First-principles data

compound; system; method; remark; result
Al2O3 on As-terminated In0.5Ga0.5As(001); "As atom (bonded to 1 Ga at 2.42 Å, 1 Al at 2.57 Å and 1 In at 2.69 Å; 4.2 Å from the defect's centre; 0.6 Å into the In0.5Ga0.5As from the interface) at an As dangling bond (backed by one As, one Ga and one In) with O in place of the As (charge -2; 1.6 Å into the In0.5Ga0.5As from the interface) in a stack"; r2SCAN ΔSCF on HSE06 geometries; "atoms' shifts narrowly missed their lab check; one small model of the interface; the alloy is an ordered stand-in; includes a wider rearrangement of the stack"; ΔEB(As 3d) with respect to the mean EB inside the In₀.₅Ga₀.₅As without the defect -0.99 eV
Al₂O₃ on GaAs(001) with As termination; "As atom (bonded to 2 Ga at 2.39 to 2.48 Å and 1 Al at 2.56 Å; 4.8 Å from the defect's centre; 0.7 Å into the GaAs from the interface) at an As dangling bond (backed by two Ga and one Al) (charge -1; 0.7 Å into the GaAs from the interface) in a stack"; r2SCAN ΔSCF on HSE06 geometries; "atoms' shifts narrowly missed their lab check; one small model of the interface"; XPS binding-energy shift of As 3d from the same atom's defect-free value -0.19 eV